{"compound": "FeMoB", "space_group": "P-62m, No. 189", "system": "fixed NbFeB cell", "method": "MS2", "remark": "doubtful", "total magnetic moment per atom [Bohr magnetons per atom]": 0.4}
{"compound": "Mn2NiO3", "space_group": "P-3m1", "system": "-0.8% uniaxial strain along [0001]", "method": "DFT (PBEsol)", "remark": "doubtful: the cells may differ in a second way, such as a distortion that only some of them made, so their differences needn't come from the stated change", "total magnetic moment per atom [Bohr magnetons per atom]": 1.3}
{"compound": "Ni6V7C8", "space_group": "P6/m, No. 175", "method": "DFT (PBE)", "total magnetic moment per atom [Bohr magnetons per atom]": 0.1}
{"compound": "Mn3Ag2Cu5", "space_group": "P4/mmm", "method": "DFT (PBEsol)", "total magnetic moment per atom [Bohr magnetons per atom]": 1.1}
{"compound": "Ni3CoFe2Mn2", "space_group": "P4mm, No. 99", "system": "+3% isotropic strain within the (001) plane", "method": "DFT (PBEsol)", "total magnetic moment per atom [Bohr magnetons per atom]": 1.2}
{"compound": "ordered VW0.5Mo0.5Te4", "space_group": "P-6m2, No. 187", "method": "DFT (PBE)", "total magnetic moment per atom [Bohr magnetons per atom]": 0.2}
{"compound": "GaFeMnAs", "space_group": "P2_1, No. 4", "method": "DFT (PBE)", "total magnetic moment per atom [Bohr magnetons per atom]": 0.8}
{"compound": "Pd3FeZr2", "space_group": "R-3m, No. 166", "method": "optB86b-vdW", "total magnetic moment per atom [Bohr magnetons per atom]": 0.2}
{"compound": "ZnMnTe2", "space_group": "Cm", "system": "on the lattice of CdMnTe2", "method": "HSE06 hybrid DFT", "total magnetic moment per atom [Bohr magnetons per atom]": 0.0}
{"compound": "Al2MoKF6", "space_group": "Fm-3m, No. 225", "system": "fixed KMoTl2F6 cell", "method": "DFT-LDA", "total magnetic moment per atom [Bohr magnetons per atom]": 0.3}
{"compound": "L12 FeNi3", "space_group": "Pm-3m, No. 221", "method": "DFT-LDA", "total magnetic moment per atom [Bohr magnetons per atom]": 1.2, "measured": "saturation moment per atom 1.2 μB (Cu3Au type, 0 K, ordered state)"}
{"compound": "vanadium nitride (VN)", "space_group": "Fm-3m, No. 225", "system": "fixed NbN cell", "method": "DFT (PBEsol)", "total magnetic moment per atom [Bohr magnetons per atom]": 0.3}
{"compound": "VLaLiO4", "space_group": "P4/nmm, No. 129", "system": "AFM, alternating (100) planes", "method": "DFT (PBE)", "total magnetic moment per atom [Bohr magnetons per atom]": 0.0}
{"compound": "VTiO4", "space_group": "Pc, No. 7", "system": "strained +3.38% in shear between [001] and [010]", "method": "DFT-LDA", "total magnetic moment per atom [Bohr magnetons per atom]": 0.2}
{"compound": "Co2K2F7", "space_group": "C2, No. 5", "method": "r2SCAN meta-GGA", "total magnetic moment per atom [Bohr magnetons per atom]": 0.3}
{"compound": "GaMn3", "space_group": "Pm-3n, No. 223", "method": "WC", "total magnetic moment per atom [Bohr magnetons per atom]": 0.3, "measured": "GaMn3 (D022, I4/mmm): saturation moment per atom 0.26 μB"}